formula	symmetry	theory	result
tetragonal MnTa2B2	P4/mbm, #127	DFT-r2SCAN	Mn spin moment magnitude (with SOC) 1.31 μ_B
monoclinic RuInI6	C2, #5	r2SCAN+rVV10	Ru spin moment magnitude (with SOC) 0.71 μ_B; net spin magnetic moment including spin–orbit interaction 0.97 μB per formula unit